Computed values

r2SCAN meta-GGA run on Cu2BeGeSe4 (space group I-42m) finished: computed band gap = 0.00 eV
r2SCAN's bands fitted to HSE06's (with spin-orbit coupling) run on BiZn2VO6 (space group P-1), temperature: 600, bands: hse06, doping: 19 finished: HSE06+SOC band gap of the bands used (negative for band overlap) = 3.98 eV
r2SCAN meta-GGA run on NaCl-type TbS finished: heat of formation = -2.30 eV atom⁻¹
G₀W₀@r2SCAN (with r2SCAN's spin-orbit coupling added) run on wurtzite GaAs (space group P63mc) finished: computed G0W0+SOC direct band gap = 1.44 eV, computed direct QP gap minus fundamental QP gap (G_0W_0, SOC included) = 0.00 eV
the Boltzmann equation for a metal (on r2SCAN's electron-phonon coupling, with PBEsol's spin-orbit correction) run on ScHf2N3 (space group Immm), spin-orbit: if heavy finished: resistivity due to electron-phonon scattering at 300 K = 12.22 μΩ cm, r2SCAN electron-phonon resistivity at 300 K in the lowest-resistivity direction, including any SOC correction = 11.36 μΩ cm, r2SCAN electrical resistivity anisotropy ratio (max/min, including any SOC correction) = 1.25, electron mean free path λ at 300 K (r2SCAN, with any SOC correction) = 7.9 nm, Drude relaxation time at 300 K (r2SCAN, with any spin-orbit correction) = 7.4 fs, line resistivity at 8 nm linewidth and 300 K (square cross-section, r2SCAN with any spin-orbit coupling correction) = 19.3 μΩ cm
r2SCANh run on ZnWN2 (space group P6_3mc) finished: cell volume per atom = 10.5 Å3/atom
HSE06 with spin-orbit coupling run on α-AgSbS2 (space group C2/c) finished: difference between the direct and fundamental band gaps (HSE06+SOC) = 0.15 eV, E_g(HSE06) − E_g(HSE06+SOC) = 0.03 eV
vdW-DF3-opt2 run on 1T-TiTe2 (space group P-3m1) finished: ρ_calc = 6.38 g/cc, energy above the convex hull of competing phases = -28 meV per atom, DOS at the Fermi level = 0.51 per eV per atom [experimental value: density = 6.26 g/cm³ (CdI2 type, X-ray diffraction)]
r2SCAN+U run on Na2CoV2O7 (space group P-421m) finished: cell volume per atom = 14.4 Å3/atom
r2SCAN meta-GGA run on Mn2CoSn (space group Imm2), (103) face finished: surface energy = 1.12 J/m²
r2SCAN, with independent particles run on Zr3Ni4As4 (space group Immm) finished: film extinction coefficient at 248 nm = 2.16, real part of the film's complex refractive index at 248 nm = 2.55
r2SCAN meta-GGA run on NaReO4 (space group I4_1/a), (101) face finished: E_vac − E_VBM = 7.44 eV